| crystal | space group | case | method | remark | result |
|---|---|---|---|---|---|
| CH₃C(CH₂)NH₂ on the (111) surface of platinum | - | - | rev-vdW-DF2 | - | zero-point energy change on adsorption 0.08 eV; net Bader charge on the adsorbate 0.19 e; work function change on adsorption (one adsorbate per 1.29 nm²) -1.12 eV; highest harmonic wavenumber of the adsorbate 3378 cm-1 |
| amorphous In-Zn oxide (In:Zn = 1:1) | - | O atom (bonded to 4 In; 3.35 Å from the defect) at interstitial H (charge -1; as H on metal; nearest metals Zn at 1.6 Å, Zn at 1.7 Å, In at 3.3 Å, Zn at 3.5 Å and In at 3.6 Å) | DFT-r2SCAN | such values missed their lab check; a learned potential made the glass; usually not the lowest form at this charge | quadrupole coupling C_Q of ¹⁷O -2.52 MHz; field-gradient asymmetry η 0.68 |
| hexagonal La2O3 | P-3m1 | Co on La's site, charge 0, spin 2, about Cs symmetry, nucleus: La with 7 O at 2.36 to 2.73 Å, 3.9 Å from the atom with the most spin, mean of 2 alike | PBEsol on HSE06 geometries | - | net spin on the atom (in its Voronoi cell) 0.008 electrons |
| amorphous InGaO_x (In/Ga = 2/1) | - | In atom (bonded to 4 O; 3.25 Å from the defect) at an O vacancy holding one H (charge -1; as H on metal; the missing O was bonded to 3 In and 1 Ga; nearest metals In at 1.9 Å, Ga at 2.1 Å, In at 2.1 Å, In at 2.6 Å and In at 3.3 Å) | DFT-r2SCAN | such values missed their lab check, which had only other elements; a learned potential made the glass; the structure isn't a minimum in HSE06; it may ionize in a larger cell; metals trap two of the electrons, and in HSE06 such forms are almost never as stable as charge +1 | quadrupole coupling C_Q of ¹¹⁵In 110 MHz; field-gradient asymmetry η 0.83 |
| a-InGaZnO (In:Ga:Zn = 10:1:1) | - | In atom (bonded to 5 O; 3.95 Å from the defect) at an O vacancy (charge 0; the missing O was bonded to 2 In and 1 Ga; nearest metals In at 1.7 Å, Ga at 1.8 Å, In at 2.6 Å, Zn at 3.7 Å and Ga at 3.8 Å) | DFT-r2SCAN | not checked against measurements; a learned potential made the glass; with the core hole its sign may differ | initial-state In 1s binding-energy shift (relative to its element's mean in the defect-free film) 0.09 eV; initial-state In 1s binding-energy shift (relative to the same atom without the defect) 0.09 eV |
| bixbyite indium oxide | - | Mg atom occupying an In lattice site (Mg_In), on In bonded to 6 O at 2.19 Å on average, magnetization 1 μB per cell at charge 0 and 0 μB per cell at charge -1, not the lowest-energy form at charge -1 | DD-r2SCAN | the same atoms are lower as another defect | mass-weighted displacement ΔQ between the charge states (0/-1) 3.04 amu^½ Å; largest displacement of an atom between the charge states (0/-1) 0.29 Å |
| polar Pca2₁ phase of HfO₂ with 6.25 cat.% In and compensating vacancies on 1.56% of O sites | - | film orientation (111), biaxial strain +2%, one Hf₃₀In₂O₆₃ SQS, switching path: uniform, via tetragonal | DFT (LDA) | not checked against measurements; the tetragonal structure is distorted | switching barrier 48.3 meV per formula unit; energy of the reversed state relative to the start, with the dopants left in place -6.2 meV per formula unit; spontaneous polarization (half the charge switched along c) 48.5 μC/cm² |
| a-HfO₂ (6.7 OH/nm²) | - | band of the O-H stretch of weakly hydrogen-bonded OH bonded to two Hf (one mode per cell) at the reacting site after the step O-H* + O-HfCl3* → (O)2HfCl2* + HCl (earlier: HfCl4 binds at O-H and loses Cl as HCl), 1.2 nm² per periodic cell | DFT-PBEsol | such values missed their lab check in r2SCAN+rVV10; one small patch, and a learned potential made the glass; the product may have lower forms | harmonic wavenumber 3450 cm-1 |
| the aqueous cleavage of the Si-H bond of SiH2(CH3)-H (a cluster model of hydrogen-rich SiC or SiCO) by HF2⁻ | - | 3 further explicit waters, etchant at 1 mol/L, associative path | DLPNO-CCSD(T)/CBS//B3LYP-D4 plus ωB97M-V/SMD solvation | this method missed its lab check; in ωB97M-V/SMD it lies below a neighboring minimum, so is no barrier from that side | Gibbs energy of the second transition state relative to the separated reactants (Si-H breaks and H transfer, 25 °C) 79.2 kJ/mol |
| pristine (101̄0) surface of wurtzite ZnO | - | ordered monolayer of the carboxylic acid C11H5F17O2 (R-COOH → RCOO* + H*, R = 1H,1H,2H,2H-perfluorodecyl, H* on a surface anion), molecular coverage 2.98 nm⁻², 1 per periodic cell | r2SCAN+rVV10 on rev-vdW-DF2 geometries | this kind of calculation missed its lab check; such changes were mostly too negative | change in work function on coating (the step in the vacuum level, with no band bending) 0.49 eV |
| CuBe | Pm3̄m, no. 221 | cleavage along the (211) plane, copper and beryllium in the top layer of each fracture surface, split between planes spaced 1.09 Å apart | RPBE on rescaled r2SCAN geometries | not checked against measurements | relaxed work of separation (both faces together, in the 1×1 cell) 3.54 J/m²; rigid work of separation (both faces together, unrelaxed) 3.90 J/m²; peak traction (in rigid separation, estimated at r2SCAN's peak opening) 24.4 GPa |
| oxygen interstitial close to the amorphous HfO₂/amorphous InGaZnO₄ interface | - | located 0.7 Å inside the amorphous InGaZnO₄ layer from interface 1, coordinated by 1 In + 1 O at charge +1 and by 1 Ga + 1 In + 1 Zn at charge -2 | HISS | one site in one model; a metastable level in HSE06; includes a wider rearrangement of the stack; the defect moves or rebonds away from this site; not converged with the cell's size; its depth differs with its charge; the same calculation in HSE06 missed its lab check | transition level above valence band of amorphous InGaZnO4 (-1/-2) 2.32 eV |
| α-quartz silica | P3₂21, no. 154 | O–S complex (Oᵢ–S_O), charge +1, spin 1/2, about C1 symmetry, nucleus: S with 1 O at 1.57 Å and 1 Si at 2.17 Å, part of the defect and with the most spin | r2SCAN on HSE06 geometries | the sign means little, as η is near 1 | quadrupole coupling eQVzz/h of ³³S 37.2 MHz |
| the aqueous cleavage of the Si-N bond of Si(OSiH3)2(NH2)-NHSiH3 (a cluster model of silicon oxynitride) by HF2⁻ with NH4⁺ | - | 3 further explicit waters, etchant at 1 mol/L, its parts already together, associative path | r2SCAN-D4/SMD//B3LYP-D4 | this method missed its lab check | Gibbs energy of the reactant complex relative to the separated reactants (25 °C) 17.7 kJ/mol; Gibbs energy of the first transition state relative to the separated reactants (Si-F forms, 25 °C) 22.8 kJ/mol; Gibbs energy of the first intermediate relative to the separated reactants (adduct, 25 °C) -30.7 kJ/mol; Gibbs energy of the second transition state relative to the separated reactants (Si-F forms, 25 °C) 4.6 kJ/mol; Gibbs energy of the second intermediate relative to the separated reactants (adduct, 25 °C) -25.9 kJ/mol; Gibbs energy of the third transition state relative to the separated reactants (H transfer, 25 °C) -28.9 kJ/mol |
| Si_C near the interface of SiO₂ on polar 4H-SiC faces, structure model 3 | - | SiC side of interface 1 between Si-face 4H-SiC(0001) and SiO₂, depth 3.8 Å, site with bonds to 4 Si | DFT-HSE06 | one site in one model; this method missed its lab check | effective correlation energy U (charge +1) 0.61 eV |
| pristine MgO(100) | - | band of the O-Si stretch of Si bonded to three C and O (one mode per cell) at the reacting site after the step SiMe3(NMe2) → SiMe3* + NMe2*, 1.4 nm² per periodic cell | rev-vdW-DF2 | not checked against measurements; the product may have lower forms | infrared intensity (per cell, field normal to the surface) 43 km/mol |
| zinc-blende indium phosphide | F4̄3m, no. 216 | Co atom occupying an In lattice site (Co_In), charge state -1, 3 unpaired electrons | HSE06 (partly with r2SCAN force constants) + T-matrix | not checked against measurements; the defect's scattering is probably a little low; a charged defect's resonance can depend on the cell's size; leaves out scattering by the defect's spin or reorientation | lowest resonant phonon-scattering frequency (sharp or broad, from the scattering phase shifts) 3.0 THz |
| MoP (molybdenum phosphide) | P6̄m2, no. 187 | Li diffusion via vacancies, Mo-site substitutional–vacancy pair, vacancy also on the Mo site | RPBE on r2SCAN geometries | the same calculation in r2SCAN missed its lab check; a structure wasn't relaxed in its final electronic state; a saddle isn't fully relaxed | activation energy of diffusion at a fixed vacancy concentration 3.60 eV |
| Sb at the (10-12)[1-210] symmetric tilt grain boundary in hcp Ru | - | substituting on the most open Ru site, one solute atom per 0.69 nm² | DFT-r2SCAN | this method missed its lab check | segregation energy from a substitutional site in bulk Ru (negative if bound) -0.37 eV |
| gaseous SnMeCl2 | - | name: dichloro(methyl)tin | binary-encounter-Bethe (BEB) theory on G0W0 levels//ωB97X-D3(BJ) | this method missed its lab check | peak total electron-impact ionization cross section 14.3 Å² |
| HfO₂/SiO₂ on (001) Si₀.₅Ge₀.₅ coherently strained to silicon | - | mean line of the regular O atoms inside the amorphous SiO2 on the channel's upper face in a stack | PBEsol on HSE06 geometries | one small model of the interface; the alloy is an ordered stand-in | standard deviation over atoms of the initial-state O 1s shift 0.16 eV |
| reaction Cu(hfac)(cod)* → Cu(cyclo[CH2CH2CHCHCH2CHCHCH])(hfac)* + H* on Al-terminated θ-CuAl2(001) precovered with 21.9 Cu per nm² | - | 1.83 nm² cell, cod: 1,5-cyclooctadiene, hfac: hexafluoroacetylacetonate | r2SCAN+rVV10//rev-vdW-DF2 | the same calculation in rev-vdW-DF2 missed its lab check on clean surfaces' barriers; the barrier may be far too high, as the path may not begin at the reactant's lowest pose; counts from the reactant's rearranged layer; the top may be too high, as its layer is in a higher form than the reactant's; the layer is metastable | energy of the transition state relative to the gas-phase reactant -1.93 eV |
| interstitial oxygen in amorphous indium gallium zinc oxide (In:Ga:Zn = 1:1:2) | - | at a site where it rests at charge 0 as a peroxide ion, with O bonded to In at 2.17 Å, Zn at 2.25 Å, In at 2.31 Å, and O bonded to Zn at 1.95 Å, In at 2.12 Å | HISS | a learned potential made the glass; not checked against measurements, and a related check on crystals missed; a single hole may be bound too weakly; one site in one model | transition level below conduction band (0/-1) 1.11 eV; transition level below conduction band (-1/-2) 2.21 eV; transition level above valence band (0/-1) 2.26 eV; transition level above valence band (-1/-2) 1.16 eV |
| ordered Ga₀.₅Al₀.₅Sb | P4̄m2, no. 115 | Gd atom occupying a Ga lattice site (Gd_Ga), chemically ordered alloy | DFT-HSE06 | - | only stable charge 0.00 e |
| WCl₅ on clean Al(111) | - | 0.91 intact molecules per nm² | r2SCAN+rVV10 | some Bader basins are ill defined | net Bader charge on the adsorbate -3.07 e |
| diamond-cubic Ge | Fd-3m | Ag on Ge's site, at the measured lattice, charge -2, spin 1/2, about Cs symmetry, nucleus: Ge with 4 Ge at 2.43 to 2.46 Å, 6.17 Å from the atom with the most spin | DFT-HSE06 | probably depends on the cell's size; sensitive to the k-mesh; the isotropic part lacks core polarization | isotropic ⁷³Ge hyperfine coupling a -5.43 MHz; axial ⁷³Ge hyperfine coupling b (A∥ = a + 2b) -0.82 MHz |
| ZrCpCl3 adsorbed on Si-terminated ZrSi2(021) (axes c < a < b) | - | - | rev-vdW-DF2 | - | shortest bond from adsorbate Zr to surface Si 2.77 Å; shortest bond from adsorbate Zr to surface Zr 3.61 Å; shortest bond from adsorbate Cl to surface Zr 2.66 Å; longest Zr-C bond length within the adsorbate 2.52 Å; C-C bond length within the adsorbate 1.42 Å; longest Zr-Cl bond length within the adsorbate 2.55 Å |
| clean GaN(10-10) | - | reaction NH3(g) → NH2* + H* (dissociative adsorption; NH2 goes to the B atom and H to the N atom) at two bonded surface atoms (bare B and bare N), 1.32 nm² cell | r2SCAN+rVV10 | not checked against measurements; the adsorbed state is at another site | adsorption energy before reaction (negative if bound) -1.75 eV |
| O vacancy near the interface of an amorphous SiO₂ layer on a MoS₂ monolayer | - | distance to interface 2 = 3.5 Å, in a-SiO₂, Si coordination number 2 | r2SCAN+rVV10 | one site in one model; one charge is only metastable; includes a wider rearrangement of the stack; not converged with the cell's size; the same calculation in HSE06 missed its lab check | transition level above valence band of monolayer MoS2 (+1/0) -0.28 eV |
| amorphous InZnO_x (In/Zn = 5/1) | - | O atom (bonded to 4 In; 2.70 Å from the defect) at an O vacancy holding one H (charge +1; as H on metal; the missing O was bonded to 4 In; nearest metals In at 2.0 Å, In at 2.3 Å, In at 2.5 Å, In at 2.9 Å and Zn at 3.4 Å) | LAK on r2SCAN geometries | such values missed their lab check; a learned potential made the glass | quadrupole coupling C_Q of ¹⁷O 3.85 MHz |
| ZnTe (zinc telluride) | F4̄3m, no. 216 | H–Cl complex (Hᵢ–Cl_Te), most stable configuration of each charge state | DD-r2SCAN | the pair may not be bound; not checked against measurements | transition level above valence band (+2/0) 0.43 eV; pressure coefficient of the transition level's height above the valence band (+2/0) -94 meV/GPa; pressure coefficient of the transition level's depth below the conduction band (+2/0) 200 meV/GPa |
| B3-type ZnO:Y with cation-site occupancies of 8.33% Y and 4.17% compensating vacancies | - | unstressed, disorder represented by a single Zn₄₂Y₄O₄₈ quasirandom cell | DFT-PBEsol | not checked against measurements | lattice constant a 4.553 Å |